We ran DFT-HSE06 on Ta4SnC2As in No. 187 (ε_biax = +2.4% in the (0001) plane) and found that its density of states within about 0.2 eV of the Fermi energy is 0.262 states/eV per atom, its energy difference ΔE with respect to the unstrained lattice is 15.85 meV/atom and its average in-plane normal stress (+ tensile, − compressive) is 7.202 GPa. We ran PET-OMat-S (machine-learned potential) on intermetallic Co4Pd5Ni in No. 10 and found that its ΔH_f is 0.06 eV per atom. We ran MACE-MPA-0+D3(BJ) (machine-learned potential) on LaHI2 in No. 160 and found that its C44 is 4.14 GPa and its Voigt-Reuss-Hill Poisson ratio ν_VRH is 0.257. We ran DFT-HSE06 on cobalt platinum silicide (Co3Pt2Si5) in No. 123 (remark: without LO-TO splitting) and found that its maximum zone-center phonon frequency (no LO-TO splitting) is 442 cm^-1. We ran rev-vdW-DF2 on titanium(IV) selenide in No. 186 (+1.6% biaxial strain parallel to (0001), zero out-of-plane strain) (remark: doubtful: the average over energy may be far from the value at the Fermi level itself, and can even change the other way) and found that its density of states within about 0.2 eV of the Fermi energy is 0.351 states/eV per atom. We ran PET-MAD-S 1.6 (machine-learned potential) on Y2AuMg in Fm-3m and found that its cell volume per atom is 24.3 A^3/atom. When barium hafnium tin oxide (Ba3HfSnO7) in No. 107 is calculated with MACE-MPA-0 (machine-learned potential), the bulk modulus K is 118 GPa. When magnesium aluminium oxide spinel (uniaxial strain ∥ [111]: +1.5%, transverse dimensions constant) is calculated with DFT-HSE06 (remark: doubtful: the k-mesh, or the interpolation on it, may be too coarse), the threshold energy for strong absorption (10 per micrometer) is 7.341 eV. When Nb3GeO6 in No. 182 is calculated with optPBE-vdW, the cell volume per atom is 13.5 A^3/atom. When Si5S6 in No. 12 (+0.8% uniaxial strain parallel to [100]) is calculated with DFT-r2SCAN, the unit-cell edge length a is 6.282 Å, the lattice parameter b is 10.71 Å, the c-axis lattice parameter is 6.273 Å, the density is 2.750 g cm⁻³, the ⟨d_NN⟩ is 2.341 Å and the minimum first-shell coordination distance d_min of Si is 2.329 Å. We ran DFT-r2SCAN on AgSbSeS in No. 160 and found that its calculated E_g (direct) is 0.984 eV. We ran r²SCAN-L on GeH3Br in Cmc21 (remark: doubtful: it includes the strain energy of another functional's geometry) and found that its ΔH_f is -0.17 eV per atom. When barium indium oxide (Ba2InO4) in No. 139 is calculated with SevenNet-l3i5 (machine-learned potential) (remark: without LO-TO splitting), the maximum zone-center phonon frequency (no LO-TO splitting) is 530 cm^-1. We ran r²SCAN+rVV10 on intermetallic La2PtNi3 in No. 166 and found that its density of states within about 0.2 eV of the Fermi energy is 0.541 states/eV per atom. When tin zinc oxide (Sn2ZnO3) in No. 11 is calculated with r²SCAN+rVV10, the unit-cell edge length a is 6.023 Å, the lattice parameter b is 3.967 Å, the c-axis lattice parameter is 8.716 Å, the density is 5.627 g cm⁻³, the ⟨d_NN⟩ is 2.086 Å and the β (conventional cell) is 96.16 °. We ran DFT-r2SCAN on cadmium bromide (CdBr3) in No. 5 (remark: doubtful: it relaxed to a cell whose proportions differ from the given one's by over 8%) and found that its elastic Debye temperature θ_D is 85.91 K.